DFT results

Calculations on V6CrMn (Cmmm) (at 5 GPa) with r2SCAN (remark: doubtful) yield a lattice parameter b of 8.028 Å.
With r2SCAN+D3(BJ), we obtain for C₁₄H₁₄N₄O₄ (P-1) (remark: doubtful: two programs disagree under rVV10) a lattice parameter b of 8.616 Å and a min. O–1NN distance of 1.037 Å.
With PBEsol, we obtain for AuGaClBr₃ (P1) a lattice parameter b of 6.464 Å, a lattice parameter c of 6.710 Å and an average distance from the Au site to its 4 nearest neighbors of 2.874 Å.
With r2SCAN+D3(BJ), we obtain for C₉H₆FeO₈ (P-1) a lattice parameter b of 8.779 Å, a D_calc of 1.799 g/cm3, a ⟨dNN⟩ of 1.174 Å, a min. C–1NN distance of 1.084 Å and a maximum first-shell bond length around carbon of 1.346 Å.